Simulation summary

ωB97X-D3(BJ) predicts that the homogeneous gas-phase protolytic reaction between PtClF(CO)₂ and HF producing PtF₂(CO)₂ and HCl has a r(Pt–Cl) of the reacting bond in the first reactant of 2.27 Å, a Pt–Cl Mayer bond order in the first reactant (reacting bond) of 0.83, a Hirshfeld partial charge on the Pt atom of the first reactant of 0.38 e, a reacting H-F bond distance in reactant 2 of 0.93 Å and a MBO(H–F) for the reacting bond in the second reactant of 0.97.